Task: estimate the r2SCAN meta-GGA result for a neutral N vacancy (VN) (next to 2 Al and 4 Sc) in tetragonal AlN2Sc (P4/mmm) (32-atom supercell, referenced to the pure elements).
Answer: energy of formation 4.17 eV

Q: What does RPBE give for a neutral Bi antisite on the Se site (BiSe) (next to 3 Bi) in a sheet of BiSbSe3 (biaxial strain ε∥ = +1.5%, cell size 35 atoms, pure-element references) (remark: doubtful: it includes the strain energy of another functional's geometry)?
A: The energy of formation is 1.56 eV.

Task: estimate the r2SCAN meta-GGA result for a neutral O interstitial in IrO2 (P42/mnm) (24-atom cell, Ir-rich).
Answer: energy of formation 4.96 eV

Task: estimate the r2SCAN meta-GGA result for a neutral O vacancy (VO) (next to 1 Mo) in tetragonal MoO6W (P4mm) (32-atom supercell, referenced to the pure elements).
Answer: energy of formation 3.23 eV

Task: estimate the MACE-MPA-0 (machine-learned potential) result for a neutral Bi antisite on the Ag site (BiAg) in rhombohedral AgBiSeTe (R3m) (28-atom supercell, referenced to the pure elements).
Answer: energy of formation 0.22 eV

Task: estimate the DFT-LDA result for a neutral Si vacancy (VSi) (site 1 of 2) in tetragonal GeN8Si5 (I-4) (28-atom supercell, referenced to the pure elements) (remark: doubtful: it includes the strain energy of another functional's geometry).
Answer: energy of formation 11.31 eV

Task: estimate the GGA-PBEsol result for a neutral Ca vacancy (VCa) in tetragonal BCaPt6Zr (P4mm) (36-atom supercell, referenced to the pure elements).
Answer: energy of formation 3.81 eV

Q: What does optB88-vdW give for a neutral Ga interstitial in Ga2AsSb (P3m1) (36-atom cell, from the pure elements) (remark: doubtful: it includes the strain energy of another functional's geometry)?
A: The energy of formation is 1.79 eV.

Task: estimate the SevenNet-l3i5 (machine-learned potential) result for a neutral S antisite on the Ta site (STa) in a sheet of TaS2 (tantalum disulfide) (36-atom host supercell, Ta-rich regime).
Answer: energy of formation 6.19 eV

Q: What does PET-OMAD-S (machine-learned potential) give for a neutral Se-on-Cd antisite (site 1 of 3) in CdZnSSe (Cm) (36-atom cell, from the pure elements)?
A: The energy of formation is 2.80 eV.

Q: What does GGA-PBEsol give for a neutral interstitial H atom (H_i) in cubic HfN4Zr3 (Pm-3m) (32-atom supercell, referenced to the pure elements)?
A: The energy of formation is 1.34 eV.

Task: estimate the GGA-PBEsol result for a neutral S vacancy (VS) in monoclinic PdSSe (P21/c) (24-atom supercell, referenced to the pure elements) (remark: doubtful).
Answer: energy of formation 2.20 eV

Task: estimate the GGA-PBE result for a neutral Mn vacancy (VMn) in tetragonal FeLa2MnSi2 (P-4m2) (24-atom supercell, referenced to the pure elements).
Answer: energy of formation 1.04 eV

Task: estimate the GGA-PBEsol result for a neutral P antisite on the In site (PIn) in cubic AlIn3P4 (P-43m) (32-atom supercell, referenced to the pure elements) (remark: doubtful: it includes the strain energy of another functional's geometry).
Answer: energy of formation 2.32 eV

Q: What does DFT-LDA give for a neutral Nb antisite on the W site (NbW) in hexagonal NbS4W (P-6m2) (24-atom supercell, referenced to the pure elements) (remark: doubtful: it includes the strain energy of another functional's geometry)?
A: The energy of formation is -0.86 eV.

Task: estimate the PBE+D3(BJ) result for a neutral W vacancy (VW) (site 1 of 2) in orthorhombic MoSe8TaW2 (Pmm2) (24-atom supercell, referenced to the pure elements).
Answer: energy of formation 3.54 eV

Task: estimate the GGA-PBEsol result for a neutral Ti vacancy (next to 6 C) in Ti2CN (R-3m) (32-atom cell, from the pure elements).
Answer: energy of formation 8.18 eV

Q: What does GGA-PBE give for a neutral Al antisite on the Pt site (AlPt) in trigonal Al3Pt2 (P-3m1) (30-atom host supercell, Al-rich regime) (remark: doubtful: it includes the strain energy of another functional's geometry)?
A: The energy of formation is 0.46 eV.

Q: What does PBE+D4 give for a neutral O vacancy in Si2N2O (Cmc21) (30-atom cell, from the pure elements) (remark: doubtful: it includes the strain energy of another functional's geometry)?
A: The energy of formation is 5.36 eV.

Task: estimate the GGA-PBE result for a neutral interstitial O atom (O_i) in fcc nickel (27-atom supercell, referenced to the pure elements).
Answer: energy of formation 0.85 eV

Task: estimate the r2SCAN meta-GGA result for a neutral As-on-Al antisite in AlAs (Pa-3) (32-atom cell, Al-rich) (remark: doubtful: it includes the strain energy of another functional's geometry).
Answer: energy of formation 2.62 eV

Task: estimate the PET-OMat-S+D3(BJ) (machine-learned potential) result for a neutral S vacancy (VS) (site 5 of 5) in monoclinic MoS5Se3W3 (Cm) (24-atom supercell, referenced to the pure elements).
Answer: energy of formation 3.62 eV

Q: What does PW91 give for a neutral Li-on-Si antisite (next to 3 Li and 4 Si) in Li2ZnSi3 (Cm) (24-atom cell, from the pure elements) (remark: doubtful: it includes the strain energy of another functional's geometry)?
A: The energy of formation is 0.21 eV.

Q: What does PBE+D3(BJ) give for a neutral Te vacancy (VTe) (site 2 of 8) in triclinic Sb6SeTe8 (P1) (30-atom supercell, referenced to the pure elements) (remark: doubtful: it includes the strain energy of another functional's geometry)?
A: The energy of formation is 1.97 eV.

Q: What does revPBE+D3(BJ) give for a neutral Se vacancy in a sheet of GaSe (under -0.8% of biaxial strain in its plane, 36-atom cell, Ga-rich) (remark: doubtful: it includes the strain energy of another functional's geometry)?
A: The energy of formation is 1.63 eV.

Task: estimate the PBEsol+D3 result for a neutral interstitial Li atom (Li_i) in trigonal In4SSe3 (P3m1) (32-atom supercell, referenced to the pure elements) (remark: doubtful: it includes the strain energy of another functional's geometry).
Answer: energy of formation -0.77 eV

Task: estimate the r2SCAN meta-GGA result for a neutral Ga vacancy (VGa) in rhombohedral AlAsGa3P3 (R3m) (32-atom supercell, referenced to the pure elements) (remark: doubtful: it includes the strain energy of another functional's geometry).
Answer: energy of formation 4.57 eV

Q: What does PET-OMat-S (machine-learned potential) give for a neutral Al vacancy (VAl) (site 1 of 2) in orthorhombic Al2AsSb (C222) (24-atom supercell, referenced to the pure elements)?
A: The energy of formation is 2.97 eV.

Task: estimate the r2SCAN meta-GGA result for a neutral C vacancy (VC) (site 2 of 3) in monoclinic C5Ta2Zr3 (C2/m) (30-atom supercell, referenced to the pure elements).
Answer: energy of formation 0.85 eV

Q: What does r2SCAN meta-GGA give for a neutral Ge vacancy (VGe) (site 1 of 2) in a sheet of AsGeSe (24-atom supercell, referenced to the pure elements)?
A: The energy of formation is 2.63 eV.

Q: What does PBE+D3(BJ) give for a neutral Sb antisite on the I site (SbI) in orthorhombic SbSI (antimony sulfoiodide) (Pnma) (24-atom supercell, referenced to the pure elements)?
A: The energy of formation is 2.58 eV.

Q: What does rev-vdW-DF2 give for a neutral Mo vacancy (next to 6 Te) in MoSeTe (P-6m2) (24-atom cell, from the pure elements)?
A: The energy of formation is 2.67 eV.